compound & space group & case & method & remark & result \\
\hline
In3Al2PSb4 & R3m & - & r2SCAN+D4+SOC & doubtful: it includes the strain energy of another functional's geometry & energy of formation -0.24 eV per atom \\
bridgmanite (MgSiO3) & - & point defect Se_O (4-fold site), substituted fraction x = 1/24 & DFT (PBEsol) & - & substitution energy 8.18 eV \\
IrGaO4 & I4_1md & point defect O_i^{0}, supercell of 24 atoms & r2SCAN+D3(BJ) & - & density of states within about 0.4 eV of the Fermi level 0.416 states/eV per atom \\
Fe2TlS3 & Cmcm & neutral S vacancy (4-fold site), 24-atom cell & LAK & - & density of states within about 0.4 eV of the Fermi level 0.449 states/eV per atom; spin polarisation near the Fermi level 12.63 %; largest spin moment on one atom 3.329 μB \\
W3Pd13 & Amm2 & - & optB88-vdW & - & density of states within about 0.4 eV of the Fermi level 0.778 states/eV per atom \\
LiAuS2 & C2/m & (010) surface, 12.4 Å film & BEEF-vdW & - & electron affinity 4.75 eV \\
SrPd2GeP & I4mm & point defect Pt_Pd, substituted fraction x = 1/10 & vdW-DF-cx & doubtful: it includes the strain energy of another functional's geometry & substitution energy 0.02 eV \\
(11-20) Ga4AlN2As3 surface & R3m & film 5.5 angstroms in thickness & PET-OMAD-S (machine-learned potential) & - & surface energy 0.46 J/m² \\
Hf2Zr2VSe10 & C2/m & - & HSE06+D3(BJ) & - & largest spin moment on one atom 1.598 μB \\
(0001) Pt3Te8 surface & R-3 & film 7.2 angstroms in thickness & r2SCAN+SOC & - & density of states within about 0.2 eV of the Fermi level 0.399 states/eV per atom \\
CuInSn & F-43m & (110) surface, 8.9 Å film & DFT-LDA & - & computed band gap 0.00 eV \\
CaLa2As2 & P4/mbm & - & r2SCAN meta-GGA & - & density of states within about 0.2 eV of the Fermi level 0.338 states/eV per atom \\
CaTaNO2 & I4/mcm & - & MACE-MPA-0 (machine-learned potential) & without LO-TO splitting & top optical phonon 916 cm⁻¹ \\
ordered In0.6Ga0.4Te & C2/m & point defect Te_In^{0} (site 2 of 2), pure-element reservoirs, 30-atom supercell & r2SCAN+D3(BJ)-ATM & - & defect formation energy 1.15 eV \\
Rh5Ge7 & I4mm & point defect Ge_Rh^{0} (5-fold site), supercell of 36 atoms & optB88-vdW & - & density of states within about 0.4 eV of the Fermi level 0.364 states/eV per atom \\
wolframite-type InVO4 & P2/c & (001) surface, 4.9 Å film & r2SCAN meta-GGA & - & electron affinity 5.33 eV \\